compound  symmetry  case  method  result
Au3Cu4  Imm2  -1% biaxial strain in the (001) plane  PBE  calculated band gap 0.00 eV
thortveitite-type Cu$_{2}$As$_{2}$O$_{7}$  -  -  PBE+U  magnetic moment 0.18 μB/atom
MoReTe$_{4}$  Cm, no. 8  -  LDA  density of states within about 0.2 eV of the Fermi level 0.410 states/eV per atom
GaAl4P5  Cm  -  PET-OMAD-S+D3(BJ) (machine-learned potential)  bulk modulus 87 GPa